Simulation summary

Formula  Space group  Functional  Imaginary dielectric function ε_2 (interband only) at 0.5 eV  Imaginary dielectric function ε_2 (interband only) at 0.75 eV  Imaginary dielectric function ε_2 (interband only) at 1 eV  Imaginary dielectric function ε_2 (interband only) at 1.25 eV  Imaginary dielectric function ε_2 (interband only) at 1.5 eV  Imaginary dielectric function ε_2 (interband only) at 2 eV
As4Ca2Rh3Zn  P-4m2  r²SCAN  65  36  25  22  17  8.5